Computed values

| crystal | symmetry | system | method | remark | result |
|---|---|---|---|---|---|
| amorphous In-Ga-Zn oxide (In:Ga:Zn = 1:1:2) | - | O atom (bonded to 1 In, 2 Ga and 1 Zn; 3.56 Å from the defect) at interstitial H (charge +1; as a hydroxyl; nearest metals Ga at 2.4 Å, Zn at 2.5 Å, Ga at 3.2 Å, In at 3.3 Å and In at 3.6 Å) | DFT-r2SCAN | such values missed their lab check; a learned potential made the glass | C_Q (e²qQ/h) of ¹⁷O 2.22 MHz; asymmetry η_Q of the quadrupole coupling tensor 0.84 |
| hydroxylated α-Al2O3(0001) (15.3 bridging OH/nm²) | - | adsorbed product of the step O-AlMe2* + H2O → O-AlMe(OH)* + CH4 (earlier: AlMe3 monomer binds at O-H and loses Me as CH4), adsorption density 0.73 nm⁻² | r²SCAN on r²SCAN+rVV10 geometries | the product may have lower forms | adsorbate-induced vacuum level shift relative to the adsorbate-free surface 0.59 eV |
| beta-Si3N4 | - | H–H complex (H_i–H_i), charge 0, C3h symmetry, local vibrational mode: the only one, mainly a stretch of H-H | DFT-r2SCAN | - | isotope shift of the harmonic frequency on replacing both H atoms of the defect with D -1306.4 cm⁻¹; H/D wavenumber ratio in the harmonic approximation on deuteration of both of the defect's hydrogen atoms 1.414 |
| I-loss channel forming Ni(NH2)⁻ in DEA to gaseous NiI(NH2) | - | - | PBE0-D3(BJ)//ωB97X-D3(BJ) | not checked against measurements; a ground state's spin is unsure | thermochemical reaction threshold ΔE(0 K) 2.32 eV |
| a-HfO2 functionalized with OH at 6.7 groups/nm² | - | Cl atom (bonded to Mo; accepting an H bond from O) of intact adsorbed MoO2Cl2, adsorption density 0.84 nm⁻² | HSE06 ΔSCF on r²SCAN+rVV10 geometries | its lab check passed, but had no case like this; one small patch, and a learned potential made the glass | Cl 2p3/2 binding energy (referenced to the vacuum level of the adsorbate-free surface, calibrated to one measured line) 203.22 eV |
| bare, unpassivated amorphous InGaZnO4 | - | N atom (in C6H15InN; bonded to 3 C and In) of reacted (3-dimethylaminopropyl)dimethylindium (split into C6H15InN (on O) and CH3 (on In)), adsorption density 0.86 nm⁻² | PBEsol ΔSCF on r²SCAN+rVV10 geometries | not checked against measurements; one small patch, and a learned potential made the glass; other products may be lower | core-level N 1s binding-energy shift (relative to N bonded to 3 C and In in gaseous InMe2(dmp)) 0.18 eV |
| the reaction SiH2OC(CH3)(CHC(CH3)(O))* → SiHOC(CH3)(CHC(CH3)(O))* + H* on Mo(110) | - | - | r²SCAN+rVV10//rev-vdW-DF2 | not checked against measurements | ΔE of reaction with adsorbates at infinite separation -0.25 eV |
| exchange reaction BBr3(g) + Al(CH3)3(g) → BBr2CH3(g) + Al(CH3)2Br(g) | - | - | transition-state theory with Eckart tunneling on CCSD(T)//ωB97X-D3(BJ) | not checked against measurements; overstated, as the saddle lies below the reactants; its basis overbinds saddles with such heavy atoms, so the barrier is probably too low | log10 of the bimolecular rate constant in cm³/(molecule·s) at 100 °C (high-pressure limit) -15.9; log10 of the bimolecular rate constant in cm³/(molecule·s) at 200 °C (high-pressure limit) -15.6; log10 of the bimolecular rate constant in cm³/(molecule·s) at 300 °C (high-pressure limit) -15.4; log10 of the bimolecular rate constant in cm³/(molecule·s) at 400 °C (high-pressure limit) -15.2 |
| clean wurtzite ZnO(10-10) | - | Cl atom (in Cl2Hf; bonded to Hf, and to Zn of the surface; one of 2 alike) of the adsorbed product of the step HfCl3* → HfCl2* + Cl* (earlier: HfCl4 dissociates at its bond to Cl), adsorption density 0.75 nm⁻² | PBEsol ΔSCF on r²SCAN+rVV10 geometries | not checked against measurements; the product may have lower forms | Cl 2p3/2 core-level shift (CLS) from the line of Cl bound to Hf in gas-phase HfCl4 -2.05 eV |
| H interstitial in amorphous Ga2O3 | - | simulation cell of 180 atoms, sample ID 7, Fermi level at the conduction band bottom, energies vs. ½H2 | HISS | a learned potential made the glass; not checked against measurements; includes a lasting rearrangement of the glass | E_form at the most stable site (OH beside 2 trapped e⁻, q = -1) -0.85 eV |
| RuZr5Sb3 | P63/mcm | r2SCAN-relaxed structure | DFT-r2SCAN | - | a-axis ρ₀λ figure of merit in the constant-mean-free-path approximation 26.3 ×10⁻¹⁶ Ω m²; (ρ₀λ)_c, constant mean free path 13.7 ×10⁻¹⁶ Ω m²; ρ·λ (constant-MFP model, with ρ taken as 3/Tr σ) 20.1 ×10⁻¹⁶ Ω m² |
| gas-phase ion-pair formation e⁻ + TaCl3(OMe) → TaCl2(OMe)⁺ + Cl⁻ + e⁻ | - | - | ωB97M-V//ωB97X-D3(BJ) | not checked against measurements | thermochemical reaction threshold ΔE(0 K) 7.61 eV |
| dissociation of SnCl2(NH2)⁻ into SnCl(NH2)⁻ and Cl in the gas phase | - | - | ωB97M-V//ωB97X-D3(BJ) | not checked against measurements | D(0 K) 4.50 eV |
| polar orthorhombic (Pca21) HfO2 with Fe on 12.5% of the cation sites and compensating vacancies on 3.12% of the O sites | - | unstressed, a single quasi-random Hf28Fe4O62 supercell, uniform P reversal in which polar and spacer layers trade places | r²SCAN+rVV10 | the band's highest image may be no saddle; an electronic state is unsure; another path to the same state is lower | volume per cation at the transition state 35.08 Å^3; calculated band gap E_g (at the transition state) 1.94 eV |
| NH2⁻ formation from TeCl(NH2) by gas-phase DEA with loss of neutral TeCl | - | - | CCSD(T)//ωB97X-D3(BJ) | not checked against measurements | thermochemical reaction threshold ΔE(0 K) 1.63 eV |
| Ir(111) slab with a p(2×2) array of O adatoms in threefold fcc positions (¼ monolayer) | - | surface O atom (bonded to 3 Ir, and to Al of the adsorbate; 0.1 Å above the adsorbate-free surface's top heavy atom) beside intact adsorbed AlMe2Cl, adsorption density 0.98 nm⁻² | r²SCAN ΔSCF on r²SCAN+rVV10 geometries | its lab check passed, but had no case like this; at best metastable, as a reacted form is lower | O 1s XPS peak position on a Fermi-referenced binding-energy scale calibrated with one measured line 530.48 eV |